Calculated properties

When a Zn atom (neighbours O at 1.94, 1.96 and 2.02 Å; H at 1.73 Å; nearest metal Zn at 2.89 Å; 1.73 Å from the defect) at an O vacancy holding two H (charge +2; as one H on metal and a hydroxyl; the missing O was bonded to 4 Zn; nearest metals Zn at 1.9 Å, Zn at 2.0 Å, Zn at 2.4 Å, Zn at 2.7 Å and Zn at 3.5 Å) in amorphous Ga-Zn mixed oxide with a molar Ga-to-Zn ratio of 1:5 is calculated with r2SCAN (remark: not checked against measurements; a learned potential made the glass; without the cell's charged background, about 0.2 eV higher per unit of positive charge; with the core hole its sign may differ), the initial-state contribution to the Zn 1s binding energy shift from the average over Zn atoms in the defect-free film is 0.66 eV and the defect-induced initial-state shift in the Zn 1s binding energy of the same atom is 0.90 eV.

We ran r2SCAN on a Zn atom (bonded to 4 O; 4.00 Å from the defect) at an O vacancy (charge 0; the missing O was bonded to 1 In and 2 Zn; nearest metals Zn at 1.2 Å, In at 1.8 Å, Zn at 2.5 Å, Zn at 3.3 Å and Zn at 3.3 Å) in amorphous mixed oxide of indium, gallium and zinc in the atomic proportions 2:1:3 (remark: not checked against measurements; a learned potential made the glass; with the core hole its sign may differ) and found that its initial-state contribution to the Zn 1s binding energy shift from the average over Zn atoms in the defect-free film is -0.37 eV and its defect-induced initial-state shift in the Zn 1s binding energy of the same atom is 0.06 eV.

When a Zn atom (neighbours O at 1.92, 1.93, 1.97 and 1.99 Å; nearest metal Zn at 2.90 Å; 2.46 Å from the defect) at interstitial H (charge +1; as a hydroxyl; nearest metals Zn at 2.4 Å, Zn at 2.5 Å, Zn at 2.5 Å, Zn at 2.7 Å and In at 3.2 Å) in amorphous mixed oxide of indium, gallium and zinc in the atomic proportions 1:1:4 is calculated with r2SCAN (remark: not checked against measurements; a learned potential made the glass; without the cell's charged background, about 0.2 eV higher per unit of positive charge; with the core hole its sign may differ), the initial-state contribution to the Zn 1s binding energy shift from the average over Zn atoms in the defect-free film is 0.10 eV and the defect-induced initial-state shift in the Zn 1s binding energy of the same atom is 0.35 eV.

We ran r2SCAN on a Zn atom (bonded to 5 O; to 4 O without the defect; 2.40 Å from the defect) at interstitial H (charge +1; as a hydroxyl; nearest metals Ga at 2.3 Å, Zn at 2.4 Å, Ga at 2.5 Å, Ga at 2.5 Å and Zn at 2.6 Å) in amorphous Ga-Zn mixed oxide with a molar Ga-to-Zn ratio of 2:1 (remark: not checked against measurements; a learned potential made the glass; without the cell's charged background, about 0.2 eV higher per unit of positive charge; with the core hole its sign may differ) and found that its initial-state contribution to the Zn 1s binding energy shift from the average over Zn atoms in the defect-free film is -0.01 eV and its defect-induced initial-state shift in the Zn 1s binding energy of the same atom is 0.57 eV.

When a Zn atom (bonded to 4 O; 3.95 Å from the defect) at an O vacancy holding two H (charge 0; as two H on metals; the missing O was bonded to 3 In and 1 Zn; nearest metals In at 1.7 Å, Zn at 2.3 Å, In at 2.4 Å, In at 2.7 Å and In at 3.6 Å) in amorphous In-Zn mixed oxide with a molar In-to-Zn ratio of 1:3 is calculated with r2SCAN (remark: not checked against measurements; a learned potential made the glass; with the core hole its sign may differ), the initial-state contribution to the Zn 1s binding energy shift from the average over Zn atoms in the defect-free film is -0.04 eV and the defect-induced initial-state shift in the Zn 1s binding energy of the same atom is -0.03 eV.

We ran r2SCAN on a Zn atom (neighbours O at 1.99, 1.99, 2.01 and 2.48 Å; H at 1.71 Å; nearest metal Ga at 2.82 Å; 1.71 Å from the defect) at interstitial H (charge -1; as H on metal; nearest metals Zn at 1.7 Å, Ga at 1.7 Å, Zn at 2.5 Å, Ga at 2.9 Å and Ga at 3.1 Å) in amorphous Ga-Zn mixed oxide with a molar Ga-to-Zn ratio of 5:1 (remark: not checked against measurements; a learned potential made the glass; usually not the lowest form at this charge; without the cell's charged background, about 0.2 eV higher per unit of positive charge; with the core hole its sign may differ) and found that its initial-state contribution to the Zn 1s binding energy shift from the average over Zn atoms in the defect-free film is 0.06 eV and its defect-induced initial-state shift in the Zn 1s binding energy of the same atom is 0.05 eV.

When a Zn atom (bonded to 5 O; to 4 O without the defect; 2.71 Å from the defect) at interstitial H (charge -1; as a hydroxyl; nearest metals Zn at 2.4 Å, Zn at 2.5 Å, Zn at 2.7 Å, Zn at 2.8 Å and In at 2.8 Å) in amorphous In-Zn oxide (In:Zn = 1:5) is calculated with r2SCAN (remark: not checked against measurements; a learned potential made the glass; it may ionize in a larger cell; metals trap two of the electrons, and in HSE06 such forms are almost never as stable as charge +1; includes a lasting rearrangement of the glass; without the cell's charged background, about 0.2 eV higher per unit of positive charge; with the core hole its sign may differ), the initial-state contribution to the Zn 1s binding energy shift from the average over Zn atoms in the defect-free film is 0.09 eV and the defect-induced initial-state shift in the Zn 1s binding energy of the same atom is -0.16 eV.

We ran r2SCAN on a Zn atom (bonded to 5 O; to 6 O without the defect; 3.41 Å from the defect) at interstitial H (charge -1; as a hydroxyl; nearest metals Zn at 2.2 Å, Zn at 2.4 Å, Zn at 2.5 Å, Zn at 2.5 Å and Zn at 2.6 Å) in amorphous In-Zn mixed oxide with a molar In-to-Zn ratio of 1:2 (remark: not checked against measurements; a learned potential made the glass; it may ionize in a larger cell; metals trap two of the electrons, and in HSE06 such forms are almost never as stable as charge +1; includes a lasting rearrangement of the glass; without the cell's charged background, about 0.2 eV higher per unit of positive charge; with the core hole its sign may differ) and found that its initial-state contribution to the Zn 1s binding energy shift from the average over Zn atoms in the defect-free film is 0.36 eV and its defect-induced initial-state shift in the Zn 1s binding energy of the same atom is 0.40 eV.

We ran r2SCAN on a Zn atom (bonded to 5 O; 3.93 Å from the defect) at interstitial H (charge -1; as H on metal; nearest metals In at 1.8 Å, In at 2.3 Å, In at 2.7 Å, In at 3.0 Å and Ga at 3.2 Å) in amorphous In-Ga-Zn oxide (In:Ga:Zn = 3:1:1) (remark: not checked against measurements; a learned potential made the glass; usually not the lowest form at this charge; without the cell's charged background, about 0.2 eV higher per unit of positive charge; with the core hole its sign may differ) and found that its initial-state contribution to the Zn 1s binding energy shift from the average over Zn atoms in the defect-free film is 0.17 eV and its defect-induced initial-state shift in the Zn 1s binding energy of the same atom is -0.12 eV.

When a Zn atom (bonded to 4 O; to 5 O without the defect; 2.22 Å from the defect) at interstitial H (charge +1; as a hydroxyl; nearest metals Zn at 2.2 Å, Zn at 2.4 Å, Ga at 2.4 Å, In at 2.7 Å and Zn at 2.8 Å) in amorphous mixed oxide of indium, gallium and zinc in the atomic proportions 1:3:6 is calculated with r2SCAN (remark: not checked against measurements; a learned potential made the glass; without the cell's charged background, about 0.2 eV higher per unit of positive charge; with the core hole its sign may differ), the initial-state contribution to the Zn 1s binding energy shift from the average over Zn atoms in the defect-free film is 0.01 eV and the defect-induced initial-state shift in the Zn 1s binding energy of the same atom is 0.17 eV.

When a Zn atom (bonded to 5 O; 3.95 Å from the defect) at interstitial H (charge -1; as a hydroxyl; nearest metals Zn at 2.5 Å, Zn at 2.7 Å, In at 2.8 Å, In at 2.8 Å and In at 3.0 Å) in amorphous In-Zn mixed oxide with a molar In-to-Zn ratio of 1:1 is calculated with r2SCAN (remark: not checked against measurements; a learned potential made the glass; it may ionize in a larger cell; metals trap two of the electrons, and in HSE06 such forms are almost never as stable as charge +1; without the cell's charged background, about 0.2 eV higher per unit of positive charge; with the core hole its sign may differ), the initial-state contribution to the Zn 1s binding energy shift from the average over Zn atoms in the defect-free film is -0.03 eV and the defect-induced initial-state shift in the Zn 1s binding energy of the same atom is 0.12 eV.

When a Zn atom (bonded to 4 O; 3.35 Å from the defect) at interstitial H (charge +1; as a hydroxyl; nearest metals In at 2.7 Å, In at 2.8 Å, Zn at 2.9 Å, Zn at 2.9 Å and Ga at 3.1 Å) in amorphous In-Ga-Zn oxide (In:Ga:Zn = 1:1:2) is calculated with r2SCAN (remark: not checked against measurements; a learned potential made the glass; without the cell's charged background, about 0.2 eV higher per unit of positive charge; with the core hole its sign may differ), the initial-state contribution to the Zn 1s binding energy shift from the average over Zn atoms in the defect-free film is -0.45 eV and the defect-induced initial-state shift in the Zn 1s binding energy of the same atom is -0.04 eV.

When a Zn atom (bonded to 4 O; 2.46 Å from the defect) at interstitial H (charge -1; as H on metal; nearest metals Zn at 1.7 Å, In at 2.0 Å, Zn at 2.5 Å, Zn at 3.2 Å and In at 3.3 Å) in amorphous In-Zn mixed oxide with a molar In-to-Zn ratio of 5:1 is calculated with r2SCAN (remark: not checked against measurements; a learned potential made the glass; usually not the lowest form at this charge; without the cell's charged background, about 0.2 eV higher per unit of positive charge; with the core hole its sign may differ), the initial-state contribution to the Zn 1s binding energy shift from the average over Zn atoms in the defect-free film is -0.17 eV and the defect-induced initial-state shift in the Zn 1s binding energy of the same atom is -0.04 eV.

When a Zn atom (bonded to 4 O; 4.00 Å from the defect) at an O vacancy (charge 0; the missing O was bonded to 4 In; nearest metals In at 1.4 Å, In at 2.0 Å, In at 2.4 Å, In at 2.8 Å and Zn at 3.7 Å) in amorphous In-Zn mixed oxide with a molar In-to-Zn ratio of 2:1 is calculated with r2SCAN (remark: not checked against measurements; a learned potential made the glass; with the core hole its sign may differ), the initial-state contribution to the Zn 1s binding energy shift from the average over Zn atoms in the defect-free film is -0.08 eV and the defect-induced initial-state shift in the Zn 1s binding energy of the same atom is 0.14 eV.

When a Zn atom (bonded to 5 O; 2.99 Å from the defect) at an O vacancy with one H 3.6 Å away (charge -1; as H on metal; the missing O was bonded to 3 In and 1 Ga; the metals nearest to the vacant site are Zn at 1.5 Å, Ga at 1.6 Å, In at 2.5 Å, Zn at 2.8 Å and Zn at 3.5 Å) in amorphous In-Ga-Zn oxide (In:Ga:Zn = 3:1:2) is calculated with r2SCAN (remark: not checked against measurements; a learned potential made the glass; it may ionize in a larger cell; metals trap two of the electrons, and in HSE06 such forms are almost never as stable as charge +1; without the cell's charged background, about 0.2 eV higher per unit of positive charge; with the core hole its sign may differ), the initial-state contribution to the Zn 1s binding energy shift from the average over Zn atoms in the defect-free film is -0.12 eV and the defect-induced initial-state shift in the Zn 1s binding energy of the same atom is 0.02 eV.

When a Zn atom (bonded to 4 O; 2.37 Å from the defect) at interstitial H (charge -1; as a hydroxyl; nearest metals Zn at 2.3 Å, Zn at 2.4 Å, Zn at 2.6 Å, Zn at 2.7 Å and Ga at 3.0 Å) in amorphous Ga-Zn oxide (Ga:Zn = 1:2) is calculated with r2SCAN (remark: not checked against measurements; a learned potential made the glass; metals trap two of the electrons, and in HSE06 such forms are almost never as stable as charge +1; includes a lasting rearrangement of the glass; without the cell's charged background, about 0.2 eV higher per unit of positive charge; with the core hole its sign may differ), the initial-state contribution to the Zn 1s binding energy shift from the average over Zn atoms in the defect-free film is 0.18 eV and the defect-induced initial-state shift in the Zn 1s binding energy of the same atom is 0.34 eV.